Simulation summary

When an O atom (neighbours Ga at 1.80 Å (which has 4 O), Zn at 1.93 Å (5 O), In at 2.10 Å (6 O)) in a-InGaZnO4 model prepared by cooling at 270 K/ps (non-defective cell, melt-quench realization 2, spectrum broadened by 1 eV, photon energies calibrated using the experimental ZnO peak) is calculated with r2SCAN with half a core hole (remark: such values missed their lab check; a learned potential made the glass), the photon energy at which the O K-edge absorption cross section first reaches 0.25 Mb is 531.93 eV, the centre of gravity of the oxygen K-edge X-ray absorption spectrum over 528–548 eV is 539.03 eV, the O K-edge NEXAFS peak position (1st of 2) is 536.9 eV and the energy of the 2nd of 2 peaks in the O K-edge XANES is 542.8 eV.
When an O atom (neighbours Ga at 1.86 Å (which has 4 O), Ga at 1.87 Å (4 O), Zn at 2.16 Å (4 O), Zn at 2.33 Å (4 O)) in a-In–Ga–Zn–O with cation ratio In:Ga:Zn = 1:3:2 (1 eV broadening applied, energies calibrated with the experimental ZnO peak, for defect-free quenched realization 2 after reorganising to a lower-energy structure) is calculated with r2SCAN with a full core hole (remark: such values missed their lab check; a learned potential made the glass), the photon energy at which the O K-edge absorption cross section first reaches 0.25 Mb is 532.73 eV, the centre of gravity of the oxygen K-edge X-ray absorption spectrum over 528–548 eV is 538.52 eV, the O K-edge NEXAFS peak position (1st of 3) is 534.6 eV, the energy of the 2nd of 3 peaks in the O K-edge XANES is 537.2 eV and the energy of the 3rd of 3 peaks in the O K-edge XAS spectrum is 545.7 eV.
When an O atom (of a hydroxyl; neighbours Zn at 2.16 Å (which has 5 O), In at 2.20 Å (6 O), In at 2.26 Å (6 O); H at 0.977 Å; 0.98 Å from the defect) at interstitial H (charge +1; as a hydroxyl; nearest metals Zn at 2.5 Å, Zn at 2.5 Å, In at 2.6 Å, Zn at 2.7 Å and In at 2.7 Å) in amorphous In-Ga-Zn oxide (In:Ga:Zn = 1:1:4) (1 eV broadening, energy scale calibrated to ZnO's measured peak) is calculated with r2SCAN with a full core hole (remark: such values missed their lab check; a learned potential made the glass; includes a lasting rearrangement of the glass), the photon energy at which the O K-edge absorption cross section first reaches 0.25 Mb is 533.26 eV, the centre of gravity of the oxygen K-edge X-ray absorption spectrum over 528–548 eV is 539.27 eV, the O K-edge NEXAFS peak position (1st of 3) is 535.5 eV, the energy of the 2nd of 3 peaks in the O K-edge XANES is 539.4 eV and the energy of the 3rd of 3 peaks in the O K-edge XAS spectrum is 545.8 eV.
When an O atom (neighbours Zn at 1.93 Å (which has 5 O), In at 2.10 Å (6 O), In at 2.16 Å (5 O), In at 2.21 Å (5 O)) in a-In–Ga–Zn–O with cation ratio In:Ga:Zn = 3:1:2 (non-defective cell, melt-quench realization 3, spectrum broadened by 1 eV, photon energies calibrated using the experimental ZnO peak) is calculated with LAK with a full core hole on r2SCAN geometries (remark: such values missed their lab check; a learned potential made the glass), the photon energy at which the O K-edge absorption cross section first reaches 0.25 Mb is 531.77 eV, the centre of gravity of the oxygen K-edge X-ray absorption spectrum over 528–548 eV is 538.70 eV, the O K-edge NEXAFS peak position (1st of 4) is 533.2 eV, the energy of the 2nd of 4 peaks in the O K-edge XANES is 534.9 eV, the energy of the 3rd of 4 peaks in the O K-edge XAS spectrum is 539.5 eV and the O K-edge XANES peak energy (peak 4 of 4) is 544.4 eV.